DFT results

| formula | system | theory | remark | tensile surface stress along the 5.09 Å in-plane lattice vector (compression negative) [N/m] | surface stress τ transverse to the 5.09 Å unit-cell edge (τ > 0 tensile) [N/m] | magnitude of the surface shear stress along the 5.09 Å cell edge [N/m] |
|---|---|---|---|---|---|---|
| freestanding (001)-oriented monoclinic HfO$_{2}$ (P21/c) thin film with a thickness of 6 cation layers | double-sided NH$_{3}$ adsorption, 2 per side per 26 Å² cell | r2SCAN+rVV10 | not checked against measurements | -0.89 | -1.04 | 0.23 |